Computed values

V_O–N complex near the a-SiO2/a-InGaZnO4 interface, model 2, 1.3 Å deep in a-InGaZnO4, measured from interface 2 / DFT-HSE06 (remark: one site in one model) / length of the N atom's shortest bond, to O (charge state +4) 1.310 Å / intrinsic atomic orbital (IAO) charge of the N atom (charge state +4) 0.14 e